{"formula": "SnGeSSe", "sg": "Pmc2₁, no. 26", "case": "uniaxial strain ∥ [001]: +1.5%", "xc": "rev-vdW-DF2", "longest distance from Sn to its first shell of neighbours [Å]": 2.856, "mean transverse strain [%]": -0.259}
{"formula": "Sn₃GeO₈", "sg": "Pmmm, no. 47", "xc": "PBE", "longest distance from Sn to its first shell of neighbours [Å]": 2.151}